According to DFT-PBE, MnNiO2 (P4/mmm, no. 123) (remark: not the ground state; doubtful) has a density of states within about 0.2 eV of the Fermi level of 0.572 states/eV per atom, a mean Fermi velocity of 2.904 10⁵ m/s and a spin polarisation near the Fermi level of -38.93 %.
At the DFT-PBE level, GeSiCSn (P3m1) shows a density of states within about 0.2 eV of the Fermi level of 0.066 states/eV per atom.